Computed values

| Crystal | Symmetry | Method | Elongation of the equilibrium shape | Flatness of the equilibrium shape | Mean surface energy of the equilibrium shape [J/m²] | Sphericity of the equilibrium shape |
|---|---|---|---|---|---|---|
| NaTiW5Si12N24 | Pm, no. 6 | r²SCAN+rVV10 | 1.04 | 10.44 | 0.66 | 0.43 |